Calculated properties

With RPBE, we obtain for Ir self-diffusion along the coincidence interface of Ir(111) with bcc Ta(110) (matched at 6:5 surface cells, rotated by 19.5°, Ta strained by 0.8% and -1.3%) (remark: the same calculation in r2SCAN missed its lab check; an idealized interface; metastable, as the host can rebuild around the defect) a migration barrier of the Ir vacancy (along [-101]) of 1.36 eV and a migration barrier of the Ir vacancy (along [1-21]) of 1.41 eV.